DFT results

At the DFT (r2SCAN) level, a Ga atom (bonded to 5 O at 1.88 to 2.04 Å) in amorphous mixed oxide of indium, gallium and zinc in the atomic proportions 1:3:2 (pristine structure from quench run 7) (remark: such values missed their lab check; a learned potential made the glass) shows a quadrupole coupling C_Q of ⁷¹Ga of -18.2 MHz and a field-gradient asymmetry η of 0.20. According to r2SCAN with semicore states, a Ga atom (bonded to 4 O at 1.84 to 1.92 Å) in amorphous InGaZnO4 (cooled at 270 K/ps) (defect-free, quenched sample 8) (remark: such values missed their lab check; a learned potential made the glass; the sign means little, as η is near 1) has a quadrupole coupling C_Q of ⁷¹Ga of 11.6 MHz. At the r2SCAN with semicore states level, a Ga atom (bonded to 4 O at 1.80 to 1.88 Å) in amorphous mixed oxide of indium, gallium and zinc in the atomic proportions 2:3:1 (pristine structure from quench run 2) (remark: such values missed their lab check; a learned potential made the glass) shows a quadrupole coupling C_Q of ⁷¹Ga of -17.2 MHz. At the DFT (r2SCAN) level, a Ga atom (bonded to 4 O; 3.75 Å from the defect) at interstitial H (charge -1; as H on metal; nearest metals Zn at 1.7 Å, In at 2.0 Å, Zn at 2.4 Å, Zn at 3.1 Å and Ga at 3.3 Å) in amorphous mixed oxide of indium, gallium and zinc in the atomic proportions 1:1:4 (remark: such values missed their lab check; a learned potential made the glass; usually not the lowest form at this charge) shows a quadrupole coupling C_Q of ⁷¹Ga of 21.4 MHz and a field-gradient asymmetry η of 0.62. At the DFT (r2SCAN) level, a Ga atom (bonded to 4 O; to 5 O without the defect; 2.91 Å from the defect) at interstitial H (charge -1; as H on metal; nearest metals Ga at 1.5 Å, Ga at 2.9 Å, Ga at 2.9 Å, Ga at 3.0 Å and Ga at 3.0 Å) in Ga2O3 (amorphous) (remark: such values missed their lab check; a learned potential made the glass; usually not the lowest form at this charge; includes a lasting rearrangement of the glass) shows a quadrupole coupling C_Q of ⁷¹Ga of -23.5 MHz and a field-gradient asymmetry η of 0.86. According to LAK on r2SCAN geometries, a Ga atom (bonded to 4 O; 3.58 Å from the defect) at an O vacancy (charge +2; the missing O was bonded to 1 In, 2 Ga and 1 Zn; nearest metals Ga at 2.4 Å, Zn at 2.5 Å, In at 2.5 Å, Ga at 2.8 Å and Ga at 3.6 Å) in amorphous mixed oxide of indium, gallium and zinc in the atomic proportions 1:2:1 (remark: such values missed their lab check; a learned potential made the glass; the sign means little, as η is near 1) has a quadrupole coupling C_Q of ⁷¹Ga of 19.2 MHz. According to LAK on r2SCAN geometries, a Ga atom (bonded to 4 O; 2.82 Å from the defect) at interstitial H (charge -1; as a hydroxyl; nearest metals Zn at 2.4 Å, Zn at 2.4 Å, Ga at 2.5 Å, Zn at 2.6 Å and Ga at 2.8 Å) in amorphous mixed oxide of indium, gallium and zinc in the atomic proportions 4:2:3 (remark: such values missed their lab check; a learned potential made the glass; it may ionize in a larger cell; metals trap two of the electrons, and in HSE06 such forms are almost never as stable as charge +1) has a quadrupole coupling C_Q of ⁷¹Ga of -17.7 MHz. According to r2SCAN with semicore states, a Ga atom (bonded to 4 O at 1.82 to 1.84 Å) in amorphous In-Ga-O with In:Ga = 1:1 (pristine structure from quench run 4) (remark: such values missed their lab check; a learned potential made the glass; the sign means little, as η is near 1) has a quadrupole coupling C_Q of ⁷¹Ga of 5.6 MHz. According to HSE06 on r2SCAN geometries, a Ga atom (bonded to 4 O at 1.82 to 1.87 Å) in amorphous mixed oxide of indium, gallium and zinc in the atomic proportions 2:2:1 (pristine structure from quench run 3) (remark: such values missed their lab check; a learned potential made the glass) has a quadrupole coupling C_Q of ⁷¹Ga of -12.9 MHz. According to HSE06 on r2SCAN geometries, a Ga atom (bonded to 4 O; 3.88 Å from the defect) at an O vacancy holding one H (charge -1; as H on metal; the missing O was bonded to 3 Ga; nearest metals Ga at 2.1 Å, Ga at 2.2 Å, Ga at 2.3 Å, Ga at 3.1 Å and Ga at 3.7 Å) in amorphous In-Ga oxide (In:Ga = 1:5) (remark: such values missed their lab check; a learned potential made the glass; metals trap two of the electrons, and in HSE06 such forms are almost never as stable as charge +1; includes a lasting rearrangement of the glass) has a quadrupole coupling C_Q of ⁷¹Ga of 12.1 MHz. According to HSE06 on r2SCAN geometries, a Ga atom (bonded to 5 O at 1.86 to 2.06 Å) in amorphous Ga-Zn-O with Ga:Zn = 5:1 (pristine structure from quench run 2) (remark: such values missed their lab check; a learned potential made the glass) has a quadrupole coupling C_Q of ⁷¹Ga of -17.8 MHz.